First-principles data

We ran HSE06 on the (010) surface plane of Cd2Cs2Po2S [C2/m] (11.8 Å thick layer) and found that its ⟨d_NN⟩ is 2.876 Å, its geometric slab thickness excluding atomic radii is 10.02 Å and its closest atom–atom distance is 2.420 Å.
When gallium incorporated on the tin sublattice in Au-Cu-Sn compound AuCu4Sn [F-43m] (substituted fraction x = 1/4) is calculated with r2SCAN+SOC (remark: doubtful), the substitution energy E_sub is -0.06 eV.
When the potassium silver zirconium sulfide K2Ag2ZrS4 [C222] is calculated with PBEsol, the electron effective mass m* is 0.39 m₀.
When the (11-20) surface plane of delafossite AgO2Sc (4.8 Å thick layer) is calculated with PBEsol, the EA is 2.46 eV.